Computed values

Q: What does HSE give for a complex of a carbon substitutional on oxygen and a chlorine substitutional on oxygen (C_O–Cl_O) in α-alumina [R-3c] (charge 0, spin 1/2, about C1 symmetry, nucleus: Al with 5 O at 1.86 to 2.08 Å and 1 C at 1.90 Å, 1.9 Å from the atom with the most spin) (remark: the isotropic part lacks core polarization)?
A: The smallest-magnitude principal value of the ²⁷Al hyperfine tensor is -8.51 MHz, the principal ²⁷Al hyperfine coupling of second-largest magnitude is -19.5 MHz and the aluminum-27 A-tensor principal value with the largest magnitude is -20.2 MHz.

Task: estimate the HSE result for a molybdenum substitutional on aluminum (Mo_Al) in wurtzite aluminum nitride (charge 0, spin 1/2, about Cs symmetry, nucleus: Al with 4 N at 1.87 to 1.91 Å, 2.84 Å from the atom with the most spin, mean of 2 alike) (remark: the ground state is unsure; the isotropic part lacks core polarization).
Answer: smallest-magnitude principal value of the ²⁷Al hyperfine tensor 16.6 MHz, principal ²⁷Al hyperfine coupling of second-largest magnitude 17.9 MHz and aluminum-27 A-tensor principal value with the largest magnitude 19.7 MHz